{"formula": "CoCrSi", "sg": "Pnma", "xc": "r2SCAN", "E_form [eV/atom]": -0.38}
{"formula": "Cd₂GeSiP₄", "sg": "I4̄", "xc": "HSE06", "average volume per atom [A^3/atom]": 21.9}
{"formula": "LiMnB2O5", "sg": "P21/c", "case": "neutral O vacancy, O-rich", "xc": "r2SCAN+U", "E_form [eV]": 3.32}
{"formula": "KC₃O₄N₃", "sg": "C2/m", "xc": "r2SCAN+rVV10", "E_form [eV/atom]": -0.35}